Computed values

## N9 Sb1 in No. 148, at 0.5 gigapascals
rev-vdW-DF2 results
optical transition energy (median): 5.093 eV

## As1 B4 Bi1 Sb2 in No. 38, under biaxial strain of -1.6% in the (001) plane
GGA-PBEsol results
optical transition energy (median): 4.626 eV
strain energy: 6.468 meV atom⁻¹
average of the two in-plane principal stresses (tension taken as positive): -3.678 GPa

## chalcopyrite CuBSe2 in No. 122
SOGGA11 results
optical transition energy (median): 4.359 eV

## Ag1 Li3 Lu4 Te8 in No. 164
GGA-PBEsol results
optical transition energy (median): 3.502 eV